rhombohedral As4Se3 (R-3m, no. 166), -0.75% strain applied along the [1-100] axis / LDA / calculated band gap: 0.0 eV
orthorhombic CdZrO3 (Pnma, no. 62), cell parameters taken from CaZrO3 / HSE03 / calculated band gap: 3.7 eV
tetragonal Cd4O3S (I-42m, no. 121), at 12 gigapascals / HISS / calculated band gap: 2.1 eV
tetragonal NaCdAsO4 (I-4, no. 82), cell parameters taken from NaZnAsO4 / r2SCAN0 / calculated band gap: 5.3 eV
TiCu3 (Fm-3m), on the lattice of VCu3 / LDA / calculated band gap: 0.0 eV
PbO (Pnma), -1% biaxial strain in the (100) plane / rVV10 / calculated band gap: 1.6 eV; vs expt.: unstrained PbO (phase not stated): band gap 2.8 eV
HfPt2Se5Te (P3m1), -2.4% biaxial strain in the (0001) plane, other dimensions held / HSE06+D3(BJ) / calculated band gap: 0.2 eV
tetragonal MgZnO2 (I4_1/amd, no. 141), biaxially strained by -2.25% in the (001) plane / GW (G0W0 from r2SCAN) / calculated band gap: 4.1 eV; vs expt.: Mg0.5Zn0.5O (alloy): band gap 4.5 eV (film, metastable solid solution)
monoclinic LiHSe (Cc, no. 9) / HSE / calculated band gap: 3.8 eV
tetragonal Hf2Ti2CN3 (P4mm, no. 99) / vdW-DF3-opt2 / calculated band gap: 0.0 eV
Rh2Cu (I4/mmm), on the lattice of Au2Cu / PBEsol+DMFT / calculated band gap: 0.0 eV
Ga4Al2BP7 (R3m) / GGA-PBEsol / calculated band gap: 0.7 eV